Computed values

SrSmFeO4 [Aem2, orthorhombic] by r²SCAN+U → mass density 6.43 g/cc, E_hull (compound itself excluded from the hull) 23 meV/atom
TbBeGeH [P4/nmm] by DFT (r2SCAN) → mass density 7.28 g/cc, E_hull (compound itself excluded from the hull) 0 meV/atom, DOS at E_F 0.10 per eV per atom
Sr3Mg2CdZn3Sb6 [Cm, monoclinic] by DFT (r2SCAN) → mass density 5.19 g/cc, E_hull (compound itself excluded from the hull) 5 meV/atom, cohesive energy 2.69 eV per atom
MgAl3B8 [P6/mmm, hexagonal] by DFT (r2SCAN) → mass density 3.07 g/cc, E_hull (compound itself excluded from the hull) 4 meV/atom, cohesive energy 5.29 eV per atom, DOS at E_F 0.10 per eV per atom
LaAg3O6 [C2/m, monoclinic] by DFT (r2SCAN) → mass density 6.38 g/cc, E_hull (compound itself excluded from the hull) 77 meV/atom, cohesive energy 3.96 eV per atom
ZrCd [P4/mmm] by DFT (r2SCAN) → mass density 7.84 g/cc, cohesive energy 3.53 eV per atom, DOS at E_F 0.576 per eV per atom
Ti2InN [P63/mmc] by DFT (r2SCAN) → mass density 6.52 g/cc, E_hull (compound itself excluded from the hull) -52 meV/atom, cohesive energy 5.34 eV per atom, DOS at E_F 0.55 per eV per atom; vs observed: density = 6.54 g/cm³ (hexagonal, X-ray density)
TiSiTe [P4/nmm, tetragonal] by r²SCAN+D4 → mass density 5.55 g/cc, E_hull (compound itself excluded from the hull) 11 meV/atom, DOS at E_F 0.32 per eV per atom
Pt7Al3O6 [P3m1, trigonal] by DFT (r2SCAN) → mass density 13.50 g/cc, E_hull (compound itself excluded from the hull) 41 meV/atom, DOS at E_F 0.40 per eV per atom
BiCuO2 [P21/m, monoclinic] by DFT (r2SCAN) → mass density 7.83 g/cc, cohesive energy 3.93 eV per atom
LaOI [P4/nmm, tetragonal] by r²SCAN+rVV10 → mass density 5.94 g/cc, E_hull (compound itself excluded from the hull) -183 meV/atom, cohesive energy 5.95 eV per atom
Re6OsPt [P-6m2, hexagonal] by DFT-PBEsol → mass density 21.61 g/cc, E_hull (compound itself excluded from the hull) 22 meV/atom, DOS at E_F 0.78 per eV per atom
ZrNbN [P4/mmm, tetragonal] by DFT (r2SCAN) → mass density 7.70 g/cc, E_hull (compound itself excluded from the hull) 15 meV/atom, cohesive energy 6.92 eV per atom, DOS at E_F 0.57 per eV per atom
K2Li2Ba4Ag4Po3Te9 [Pmm2] by DFT (r2SCAN) → mass density 6.14 g/cc, E_hull (compound itself excluded from the hull) -1 meV/atom, cohesive energy 3.22 eV per atom, DOS at E_F 0.11 per eV per atom
Mo3B2 [P4/mbm, tetragonal] by DFT (r2SCAN) → mass density 9.04 g/cc, E_hull (compound itself excluded from the hull) 19 meV/atom, cohesive energy 6.24 eV per atom, DOS at E_F 0.47 per eV per atom; vs observed: density = 9.07 g/cm³ (tetragonal, theoretical density from lattice)
Ag3AuGa4Te8 [P2221] by r²SCAN+rVV10 → mass density 6.30 g/cc, E_hull (compound itself excluded from the hull) 10 meV/atom, cohesive energy 3.12 eV per atom